| compound | symmetry | system | method | result |
|---|---|---|---|---|
| Zr2Be2Zn | P4/mbm | - | r²SCAN | crystallographic density Dx 5.72 g/cm³; E_compound − E_competing phases -9 meV atom⁻¹; crystal binding energy relative to isolated atoms 4.35 eV/atom; Fermi-level density of states 0.27 per eV per atom |
| BiCu12Sc11Se36Sr12 | C2/m, #12 | - | r²SCAN | ΔHf -1.6 eV/atom |
| SiW | P4/nmm, #129 | compare: mixture | PBEsol | band gap calculated with the PBEsol functional 0.00 eV |
| CaBeS2 | I-42d | - | HSE06 | calculated smallest direct band-gap energy Eg,dir 4.02 eV; crystallographic density Dx 2.49 g/cm³; E_compound − E_competing phases 190 meV atom⁻¹ |
| Fe5Mn3 | Cmmm, #65 | - | r²SCAN | atomic volume 12 Å³/atom |
| MgO5Sn2 | Cmcm, #63 | - | TASK | calculated Eg,dir^TASK − Eg,fund^TASK 0.14 eV |
| TaCoGe | Pnma | - | r²SCAN | bulk elastic modulus 233 GPa |
| LaN2OTa | Fmmm, #69 | - | HSE06 | ΔHf -2.0 eV/atom |
| S3SiTl2 | P-1, #2 | - | derived from HSE06, and from the study of self-trapping (r2SCAN+rVV10, with the carrier's self-interaction removed), with any spin-orbit correction | calculated conduction band minimum relative to the small hole polaron level, with any spin-orbit correction to Eg 1.78 eV |
| CHo3Tl | Pm-3m, #221 | (110)-oriented surface | r2SCAN+rVV10 | surface energy per unit area 1.6 J/m^2 |
| CrSi15Zr48 | P1, #1 | - | r²SCAN | shear modulus μ 56 GPa; elastic modulus (E) 143 GPa |
| Cu2In2TeS3 | C2 | - | HSE06 with spin-orbit coupling | offset of the lowest direct bandgap above the fundamental bandgap (HSE06 hybrid functional with spin–orbit interaction) 0.00 eV; spin–orbit lowering of the HSE06 gap Eg 0.06 eV |
| P4S5 | P21/m, #11 | - | HSE06 | calculated smallest direct band-gap energy Eg,dir 3.17 eV |
| InN | F-43m | interstitial F | r²SCAN | binding energy of a single interstitial F atom 0.93 eV; volume occupied by a single inserted F atom 8.0 Å^3; change in total magnetic moment of the cell on adding one F atom 0.00 μB |
| MgO48Sr7Ta16 | Cm, #8 | - | r2SCANh | atomic volume 13 Å³/atom |
| O16SiTi7 | Pc, #7 | (010)-oriented surface | r²SCAN | surface energy per unit area 1.8 J/m^2 |
| IrNi2V | I4/mmm, #139 | - | r²SCAN | largest atomic magnetic moment 0.49 μB; μ_0M_s 0.31 T; absolute DOS spin polarization at EF 40 %; ferromagnetic stabilization energy relative to the lowest competing magnetic order 10 meV per magnetic atom |
| C2CoTh | Amm2, #38 | (111)-oriented surface, spin-unpolarized | r²SCAN | surface energy per unit area 1.6 J/m^2 |
| CdK2Te2 | Ibam, #72 | neutral Cd vacancy, cadmium chemical potential at its upper limit | r2SCAN+rVV10 | E_f 2.4 eV |
| CaZnGa6 | P4/mmm | - | r²SCAN | net magnetic moment μ 0.0 μ_B/atom |
| Rb3InS3 | C2/m | - | HSE06 | calculated VBM–CBM gap 3.4 eV |
| Bi2W3O10(TeO3)2 | C2/c | (10-1) surface | r²SCAN | VBM depth below vacuum 6.9 eV |
| Cd(C6H4N5)2·2H2O | P21/c, #14 | - | r2SCAN+rVV10 | bulk elastic modulus 27 GPa |
| Ca3MgO4 | Cmmm | - | r²SCAN | calculated smallest direct band-gap energy Eg,dir 4.54 eV |
| As2In2Sr | P63/mmc, #194 | (10-11)-oriented surface | r2SCAN+rVV10 | surface energy per unit area 0.9 J/m^2 |
| Au2S2Sb | C2/m, #12 | - | r2SCAN+rVV10 | ΔHf -0.1 eV/atom |
| Ca2GeO4 | Imma, #74 | - | G₀W₀@r2SCAN | quasi-particle gap from single-shot GW 6.00 eV |
| Ag16Cd7O32Si8Tc | P1, #1 | - | r²SCAN | net magnetic moment μ 0.0 μ_B/atom |
| Hg4MnAl2Te8 | I-4m2 | - | r2SCAN+rVV10 | calculated VBM–CBM gap 1.0 eV |
| O5Pb3Ti | P21, #4 | H interstitial | derived from HSE06, and from the study of a defect (r2SCAN, against HSE06's band edges) | formation energy of H⁺ with the Fermi level at the H donor level 1.40 eV |
| Ag8Cu8Zn8Sn7OsSe32 | I-4 | - | HSEsol | net magnetic moment μ 0.0 μ_B/atom |
| Hg2ZnTe2S | Cmc21 | - | r2SCAN+rVV10 | ΔHf -0.3 eV/atom |